Simulation summary

| Formula | Space group | Functional | Result | experiment |
|---|---|---|---|---|
| Ga2Te11(NH2)2 | P1, triclinic | r²SCAN+rVV10 | density 5.42 g/cm³; energy above competing phases 1 meV/atom; cohesive energy 2.99 eV/atom | - |
| PbCl2 | Fm-3m, cubic | r²SCAN+rVV10 | density 5.48 g/cm³; energy above competing phases 34 meV/atom; cohesive energy 3.34 eV/atom | PbCl2 (Pnma): density = 5.85 g/cm³ (293 K), cohesive energy = 2.74 eV per atom (heats of formation) |
| Sr2CuInO3S | P4/nmm, tetragonal | DFT (r2SCAN) | density 5.55 g/cm³; energy above competing phases 68 meV/atom; cohesive energy 4.72 eV/atom | - |
| Tl3SeI | Cmcm, orthorhombic | r²SCAN+rVV10 | density 7.63 g/cm³; energy above competing phases 82 meV/atom; cohesive energy 2.72 eV/atom | - |
| S3O8 | P1 | r²SCAN+rVV10 | density 2.37 g/cm³; cohesive energy 4.01 eV/atom | - |
| BaPb2BrF5 | P4/nmm, tetragonal | DFT (r2SCAN) | density 6.99 g/cm³; energy above competing phases -27 meV/atom; cohesive energy 4.39 eV/atom | - |
| K2Li12S7 | P-6, hexagonal | DFT (r2SCAN) | density 1.88 g/cm³; energy above competing phases 28 meV/atom; cohesive energy 3.43 eV/atom | - |
| Lu6(BO3)4(CO3)2(C2O4) | P21/c, monoclinic | DFT (r2SCAN) | density 5.58 g/cm³; cohesive energy 6.78 eV/atom | - |